Calculated properties

Formula & Space group & Functional & C46 [GPa] \\
\hline
Ca₃Ag₂Zn₄ & #12 & r2SCAN & 3.3 \\